Simulation summary

Q: What does mBEEF give for C16H28CuN2O2 (space group C2/c) (-0.75% biaxial strain in the (100) plane)?
A: The net magnetization is 0.0 μB/atom.

Task: estimate the r2SCAN+D3(BJ) result for CuGaInO4 (space group No. 160).
Answer: net magnetization 0.1 μB/atom

Task: estimate the r²SCAN result for Sr3CoVO6 (space group R-3c).
Answer: net magnetization 0.3 μB/atom

Task: estimate the r²SCAN result for B2CPu (space group No. 166) (+3% biaxial strain in the (10-10) plane).
Answer: net magnetization 1.2 μB/atom

Q: What does DFT-LDA give for AsFe2Ni9 (space group No. 123) (at 7.5 GPa)?
A: The net magnetization is 0.8 μB/atom.

Task: estimate the r2SCAN+D3(BJ) result for C10H12Cl2CuN4O2 (space group No. 2).
Answer: net magnetization 0.0 μB/atom

Task: estimate the r²SCAN result for CoLaPSi (space group No. 129) (on the lattice of LaIrSiP).
Answer: net magnetization 0.1 μB/atom

Task: estimate the HSE result for CoPd (space group No. 51) (at 20 GPa).
Answer: net magnetization 1.3 μB/atom
When CoPd (phase not stated) at ambient pressure is measured, the saturation moment per atom is 1.16 μB.

Task: estimate the PBEsol+SOC result for Fe2Cu4InGa (space group P4/mmm).
Answer: net magnetization 0.6 μB/atom

Task: estimate the HSE result for CsOsF6 (space group R-3m).
Answer: net magnetization 0.4 μB/atom

Q: What does r²SCAN give for Al4Pt2V (space group No. 166) (+3% uniaxial strain along [1-100]) (remark: not the ground state)?
A: The net magnetization is 0.0 μB/atom.

Q: What does r²SCAN give for VSnO4 (space group Pmn21)?
A: The net magnetization is 0.2 μB/atom.